Computed values

- α-cristobalite SiO2(101) surface with 4.9 single silanol groups per nm², band of the bend of OH bonded to Si and Sn (one mode per cell) at the reacting site after the step Sn-O-H* + HfCl4 → Sn-O-HfCl3* + HCl (earlier: SnCl4 binds at O-H and loses Cl as HCl, then H2O replaces the grafted group's Cl with OH, releasing HCl (three times)), simulation cell of 1.6 nm²: rev-vdW-DF2 (remark: not checked against measurements; the product may have lower forms) surface-normal component of the infrared intensity per cell 85 km/mol